AlN(000-1) contacted by ScRh₃ / DFT (r2SCAN) / interfacial energy 1.65 J m-2
CdZnTe₂(001) contacted by LaNi₃ / DFT (r2SCAN) / interfacial energy -0.94 J m-2
β-Ga₂O₃(100) contacted by Mg₂Au / DFT (r2SCAN) / interfacial energy -3.04 J m-2
6H-SiC(0001) contacted by Ag₃Sn / DFT (r2SCAN) / interfacial energy 1.68 J m-2
Si(111) contacted by NiSi₂, with H segregation / DFT (r2SCAN) / interfacial energy 0.48 J m-2
AlAs(001) contacted by Ni₂In₃ / DFT (r2SCAN) / interfacial energy 1.01 J m-2
AlN(0001) contacted by Au₃In / DFT (r2SCAN) / interfacial energy 1.70 J m-2
NbO on 3C-SiC(001) / DFT (r2SCAN) / interfacial energy -0.52 J m-2
ZnO(10-10) contacted by YIr / DFT (r2SCAN) / interfacial energy -2.93 J m-2
Si(100) contacted by PdSi, with Sr segregation / DFT (r2SCAN) / interfacial energy 0.74 J m-2
NiSi2 on Si(110) / DFT (r2SCAN) / interfacial energy 0.88 J m-2
AlP(001) contacted by YSi / DFT (r2SCAN) / interfacial energy 0.05 J m-2